Calculated properties

Formula	Space group	Theory	Bulk elastic modulus [GPa]
Sr7Mn4O13	P21/c	r2SCAN	94